CsBaIrH<sub>6</sub> (110) surface [F-43m], 8.8 Å thick film / HSE06 hybrid DFT / electron affinity: 1.40 eV
W<sub>2</sub>TiMoSe<sub>8</sub> [Pmm2], P replacing Se (P<sub>Se</sub>) (next to 1 Ti and 2 W), 1/16 substitution / HSEsol+SOC (remark: doubtful: the average over energy may be far from the value at the Fermi level itself, and can even change the other way) / density of electronic states g(E) within roughly 0.4 eV on either side of the Fermi level: 0.208 states/eV per atom
Cr3Si-type trimolybdenum silicide, vanadium replacing Si, 1/8 substitution / MS-B86bl (remark: doubtful: it includes the strain energy of another functional's geometry) / ΔE<sub>sub</sub>: 1.42 eV
HfNb<sub>4</sub>MoN<sub>6</sub> [R3], O replacing N (O<sub>N</sub>) (site 1 of 2), 1/24 substitution / r2SCAN meta-GGA / ΔE<sub>sub</sub>: -1.06 eV
K<sub>4</sub>PbF<sub>6</sub> [R-3c], neutral interstitial Cu atom (Cu<sub>i</sub>), calculated in a cell of 44 atoms / DFT (PBEsol) / net spin magnetization integrated over the cell: 1 μB / largest local spin magnetic moment μ<sub>spin</sub>: 0.253 μB
InSeO3F [P21/m, No. 11] / HSE06 hybrid DFT / enthalpy of formation: -1.43 eV atom⁻¹
Sc8Se [P-62m], neutral Sc interstitial, 27-atom cell / DFT (PBEsol) / density of electronic states g(E) within roughly 0.4 eV on either side of the Fermi level: 1.267 states/eV per atom
Cd4HgS3Te2 [Cm] / DFT (PBEsol) / G<sub>H</sub>: 15.75 GPa / E<sub>Hill</sub>: 42.87 GPa / Voigt-Reuss-Hill Poisson ratio ν<sub>VRH</sub>: 0.361 / longitudinal sound speed in the polycrystalline material: 3.498 km s⁻¹ / S-wave velocity of the polycrystalline material: 1.633 km s⁻¹ / elastic Debye temperature θ<sub>D</sub>: 179.9 K
Mo<sub>3</sub>Se<sub>3</sub>I [R-3], neutral vacancy on the Mo sublattice (V<sub>Mo</sub>), 28-atom supercell, elemental reference states / BEEF-vdW (remark: doubtful: it includes the strain energy of another functional's geometry) / formation enthalpy: 1.89 eV
PdAu<sub>4</sub>In<sub>2</sub> [Cmmm], neutral antisite In on the Au sublattice (In<sub>Au</sub>) (site 2 of 2), calculated in a cell of 28 atoms / MVS / density of electronic states g(E) within roughly 0.4 eV on either side of the Fermi level: 0.342 states/eV per atom
τ-manganese aluminum / PBEsol+DMFT / largest long-lived d-shell local moment in the paramagnetic state: 2.498 μB / largest instantaneous d-shell moment m<sub>inst</sub>: 2.921 μB
1T-zirconium ditelluride [P-3m1], Au replacing Zr (Au<sub>Zr</sub>), 1/9 substitution / r2SCAN meta-GGA / density of electronic states g(E) within roughly 0.4 eV on either side of the Fermi level: 0.288 states/eV per atom
NaAgIn<sub>2</sub>Te<sub>4</sub> (100) surface [I-42m], 12.8 Å thick film / HSE06 hybrid DFT / surface energy γ: 0.49 J m-2
MgBe2Zn2S5 [R3m], Ga substituting for Zn (site 2 of 2), 1 in 6 / HSE06 hybrid DFT (remark: doubtful: it includes the strain energy of another functional's geometry) / ΔE<sub>sub</sub>: 2.08 eV
Ba<sub>5</sub>Ag<sub>2</sub>Sn [Fmmm], neutral vacancy on the Sn sublattice (V<sub>Sn</sub>), calculated in a cell of 32 atoms / DFT (PBEsol) / mean outward relaxation of the nearest neighbours around the defect: 0.094 Å / maximum change in position of a host atom: 0.324 Å
Ti<sub>3</sub>FeIr<sub>2</sub> (101) surface [P4/mmm], 11.2 Å thick film / TASK / density of electronic states g(E) within roughly 0.2 eV on either side of the Fermi level: 0.523 states/eV per atom
ordered Cd<sub>0.75</sub>Zn<sub>0.25</sub>S<sub>0.5</sub>Se<sub>0.5</sub> [Cmm2], Sb replacing Se (Sb<sub>Se</sub>), 1/8 substitution / r2SCAN meta-GGA / unit-cell parameter a: 8.196 Å / lattice parameter b: 8.433 Å / cell length c: 5.968 Å / average bond length at the dopant site (4 nearest neighbors): 2.722 Å / ΔV/V (per-atom volumes): 1.323 %
cubic BaMoO<sub>3</sub>, Ge replacing Mo (Ge<sub>Mo</sub>), Ge doping level: 25% / SCAN / density of electronic states g(E) within roughly 0.4 eV on either side of the Fermi level: 0.323 states/eV per atom
Ga2AlIn3N6 [P1] / HSE06 hybrid DFT (remark: doubtful: it includes the strain energy of another functional's geometry) / formation energy referenced to the Cc phases of GaAl<sub>2</sub>N<sub>3</sub> and GaIn<sub>2</sub>N<sub>3</sub>: 25.60 meV per atom
TaCuAl<sub>6</sub> [P4/mmm], neutral vacancy on the Al sublattice (V<sub>Al</sub>) (next to 8 Al, 2 Cu and 2 Ta), 32-atom supercell, elemental reference states / HSE06 hybrid DFT (remark: doubtful: it includes the strain energy of another functional's geometry) / formation enthalpy: 0.50 eV
Hf2FeIn [P4/mmm], (110) surface, 10.7 Å film / HISS (remark: doubtful: it includes the strain energy of another functional's geometry) / surface energy γ: 1.82 J m-2
CoPt<sub>3</sub>Cu<sub>2</sub> (110) surface [Pmm2], 6.5 Å thick film / r2SCAN meta-GGA / work function Φ: 5.25 eV
CsMo<sub>3</sub>S<sub>3</sub> (0001) surface [P6<sub>3</sub>/m], 8.8 Å thick film / HISS+SOC (remark: doubtful: the gap is so narrow that the bands may be crossed or inverted) / calculated minimum direct energy gap: 0.135 eV
MnFe<sub>3</sub>PdNi [Pm], Au replacing Pd (Au<sub>Pd</sub>), 1/6 substitution / r²SCAN+rVV10 / density of electronic states g(E) within roughly 0.4 eV on either side of the Fermi level: 0.661 states/eV per atom / spin polarisation in the vicinity of the Fermi level: -59.31 %